Within hybrid DFT (HSE06), CsAgAlF6 [Pnma] is found to have a sizes of the largest moments within atomic spheres (Ag) of 0.62 μB.